According to r²SCAN+rVV10, from the optical spectrum, orthorhombic BiLi$_2$ [Cmcm, no. 63] has a plasma frequency of the Drude term of 4.90 eV.